Simulation summary

1. MgLaScZrO (Pmmm): AM05 (remark: doubtful: it includes the strain energy of another functional's geometry) E_mix (ref. MgSc2ZrO and MgLa2ZrO, both P4/mmm) 68.61 meV per atom